DFT results

pre-reactive complex for HfCl4 + cyclo-(NHSiH2NHSiH2) → Hf(NHSiH2NHSiH2Cl)Cl3 (gas phase), singlet; second reactant: a molecular model of a silazane ring of two Si; surface modeled: silicon nitride by r2SCAN-D4//ωB97X-D3(BJ) (remark: not checked against measurements; a structure keeps a stray imaginary mode) -> enthalpy change from the free reactants at 298 K -80.8 kJ mol⁻¹
amorphous Al2O3 with 7.2 OH per 100 Å² of surface, reaction MoOF4 → MoOF3* + F* at a full inhibitor layer of acetic acid (bound by AcOH + OH* → C2H3O2* + H2O; 5.4 per nm²), less one molecule per cell,, 1.11 nm² supercell by optB88-vdW//r2SCAN+rVV10 (remark: not checked against measurements; one patch of a glass that a learned potential made; the reference layer relaxed to a lower form; the slab has a lower form) -> transition-state level, with the zero of energy at the separated reactants 0.39 eV, transition-state energy relative to the adsorbed state 1.42 eV, change in transition-state energy due to the inhibitor (inhibited − uninhibited, most favorable site on each) 0.93 eV, ΔE_rxn (separated reactants → adsorbed products) -0.03 eV
the aqueous conversion of [Mn(NH3)3(H2O)3]²⁺ (octahedral, sextet) to [Mn(NH3)3(H2O)2]²⁺ (trigonal bipyramidal, sextet), balanced by liquid water by ωB97M-V/SMD//B3LYP-D4 with no outer waters (remark: not checked against measurements) -> standard Gibbs free energy change at 25 °C 11.7 kJ mol⁻¹
CuAu-type BiLi, monocrystalline with (101) top facet, current flow in the plane of that facet and normal to [010], zero surface specularity by r2SCAN + a Boltzmann size-effect model (remark: not checked against measurements; its bulk resistivity comes from a calculation that missed its lab check) -> ρ_film (5 nm, 295 K) 35.1 μΩ-cm, ρ_film (10 nm, 295 K) 26.4 μΩ-cm, ρ_film (20 nm, 295 K) 21.8 μΩ-cm
the gas-phase protolysis MoO2Cl2 + HCOOH → MoO2(HCOO)Cl + HCl by transition-state theory with Eckart tunneling on ωB97M-V//ωB97X-D3(BJ) (remark: this method missed its lab check on rates) -> log10 of the high-pressure-limit rate constant (cm³ molecule⁻¹ s⁻¹) at 100 °C -18.6, log10 of the high-pressure-limit rate constant (cm³ molecule⁻¹ s⁻¹) at 200 °C -17.7, log10 of the high-pressure-limit rate constant (cm³ molecule⁻¹ s⁻¹) at 300 °C -17.2, log10 of the high-pressure-limit rate constant (cm³ molecule⁻¹ s⁻¹) at 400 °C -16.7
H at an interstitial site in amorphous In-Ga-Zn oxide (In:Ga:Zn = 1:3:2 at. ratio), N = 168 atoms, sample 4 by DD-PBE0 + transition-state theory with r2SCAN prefactors (remark: a learned potential made the glass; the activation energy is too high, to judge by measurements) -> log₁₀(D / cm² s⁻¹) in charge state +1 at 100 °C -18.4, log₁₀(D / cm² s⁻¹) in charge state +1 at 200 °C -14.8, log₁₀(D / cm² s⁻¹) in charge state +1 at 300 °C -12.5, log₁₀(D / cm² s⁻¹) in charge state +1 at 400 °C -10.8
MnP-type NiSi [Pnma], Ge migration by the vacancy mechanism, path: the lowest for long-range travel along one line, on Ni's site, paired with a vacancy of Ni by DFT (PBEsol) (remark: not checked against measurements) -> migration barrier 2.32 eV
atomic Ni adsorbed on Al/Ni-terminated NiAl(110) precovered with 4.3 CN per nm², surface cell area 0.94 nm² by rev-vdW-DF2 (remark: the search may have missed a lower arrangement of the layer) -> net adsorbate charge (Bader partitioning of the electron density) 0.02 e, adsorbate-induced work function change 0.04 eV, highest harmonic wavenumber of the adsorbate 344 cm^-1
gas-phase protolysis Ir(MeCp)(cod) + HCOOH → Ir(HCOO)(cod) + MeCpH, MeCpH: 1-methylcyclopentadiene, cod: 1,5-cyclooctadiene by ωB97X-D3(BJ) -> R_Ir–C (reacting bond in reactant 1) 2.20 Å, Mayer's bond order for the reacting iridium-carbon bond in the first-listed reactant 1.95, Hirshfeld partial charge on the Ir atom of the first reactant 0.19 e, H–O interatomic distance for the bond undergoing reaction in the second reactant 0.97 Å, Mayer bond order of the reacting H-O bond in the second reactant 0.95
the gas-phase reaction MoOCl4 + cyclo[OSiH2OSiH2OSiH2] → MoO(OSiH2OSiH2OSiH2Cl)Cl3, second reactant: a molecular model of a siloxane ring of three Si; surface modeled: silica by transition-state theory with Eckart tunneling on PW6B95-D3(BJ)//ωB97X-D3(BJ) (remark: not checked against measurements) -> log10 of the high-pressure-limit rate constant (cm³ molecule⁻¹ s⁻¹) at 100 °C -24.0, log10 of the high-pressure-limit rate constant (cm³ molecule⁻¹ s⁻¹) at 200 °C -22.1, log10 of the high-pressure-limit rate constant (cm³ molecule⁻¹ s⁻¹) at 300 °C -20.8, log10 of the high-pressure-limit rate constant (cm³ molecule⁻¹ s⁻¹) at 400 °C -19.9
amorphous Si42C10O64 cell representing H-free SiOC with 9 at.% C, reaction Si-O + H2 → Si-H + H-O of one molecule with one Si-O bond, single site chosen for low product energy, bond length: 1.68 Å, attacked Si coordination: 3 O + 1 C, leaving O coordination: 2 Si, bond angle at that O: 125° by r2SCAN+rVV10 (remark: this method missed its lab check on reaction energies; the glass is a bond-switching model) -> energy change on reaction, starting from the free gas and the gas-free glass (negative when favoured) -0.44 eV
surface reaction Al(Me-amd)I(ads) → Al(Me-amd)(ads) + I(ads) on IrAl(110) with mixed Al/Ir termination, Me-amd: N,N'-dimethylacetamidinate by harmonic transition-state theory on r2SCAN+rVV10//rev-vdW-DF2 (remark: the same calculation in rev-vdW-DF2 missed its lab check on barriers) -> log10 of the rate constant of the forward reaction in s⁻¹ at 200 °C 11.4, log10 of the rate constant of the forward reaction in s⁻¹ at 300 °C 11.6, log10 of the rate constant of the forward reaction in s⁻¹ at 400 °C 11.7, log10(k_rev/s⁻¹) at 300 °C, per site at unit coverages 7.9
4H-silicon carbide, defect pair of a carbon antisite on the silicon site and the oxygen interstitial, 4H polytype, charge 0, C1 symmetry, local vibrational mode: the 6th highest of 6, in a phonon gap by r2SCAN meta-GGA -> modal kinetic energy fraction (one C at 1.70 Å from the defect C) 0.29, modal kinetic energy fraction (one C at 1.69 Å from the defect C) 0.19, mode kinetic energy fraction on the defect C 0.09, modal kinetic energy fraction (one C at 1.64 Å from the defect C) 0.04, mode KE fraction on one C (1.41 Å from defect O) 0.02, mode KE fraction on one Si (1.61 Å from defect O) 0.02
gas-phase reaction BH2(SMe) → BH2 + SMe by a collision-limit estimate on ωB97M-V//PBE0-D3(BJ) (remark: not checked against measurements) -> log10 of an upper bound on the high-pressure rate constant in s⁻¹ at 200 °C -33.8, log10 of an upper bound on the high-pressure rate constant in s⁻¹ at 300 °C -24.7, log10 of an upper bound on the high-pressure rate constant in s⁻¹ at 400 °C -18.3
amorphous Ga-Zn oxide (Ga:Zn = 1:1), O atom (bonded to 1 Ga and 2 Zn at 1.83 to 1.96 Å), defect-free, quenched sample 2 by LAK on r2SCAN geometries (remark: such values missed their lab check; a learned potential made the glass) -> ¹⁷O quadrupole coupling C_Q (eQV_zz/h) 5.24 MHz
bare Pt(111) versus amorphous SiO2 with 4.1 OH per nm², initial uptake of HfCl4 after the inhibitor aniline (100 Pa; a layer with a one-molecule gap in each cell wherever it stays), precursor at 10 Pa by transition-state theory on rev-vdW-DF2//r2SCAN+rVV10 (no better than guessing on published processes) (remark: this method missed its lab check on sticking probabilities; first steps on ideal surfaces, not a film's selectivity; one patch of a glass that a learned potential made; the limits are for a further step that takes 1 s or no time; the slab has a lower form; this approach missed its lab check on selectivity) -> minimum log10 ratio of the uptake rate on Pt(111) to that on SiO2 at 350 °C -4.3, upper limit of log10 of the uptake rate on Pt(111) over that on SiO2 at 350 °C 1.0